anatase TiO2, H interstitial adjacent to Mg incorporated on the Ti sublattice, charge -1, C1 but nearly Cs symmetry, local vibrational mode: the highest of 2, mainly a stretch of O-H
functional: DFT (r2SCAN)
single-mode anharmonic fundamental ν_01: 3442 cm-1
anharmonic v = 0 → 2 transition wavenumber: 6701 cm-1
anharmonic v = 0 → 1 transition wavenumber on deuteration (H → D): 2538 cm-1
ν(H)/ν(D) (anharmonic): 1.356
relative frequency shift due to anharmonicity Δν_anh/ν_harm: -4.9 %